Calculated properties

crystal	space group	system	method	result
Cl6CsRbSn	#166	2:2 superlattice	PET-OMat-S (machine-learned potential)	energy of formation -1.70 eV/atom
SSnTe	-	ultrathin sheet, two monolayers in the same orientation, tellurium above sulfur	r²SCAN+D3(BJ)	calculated band gap 0.00 eV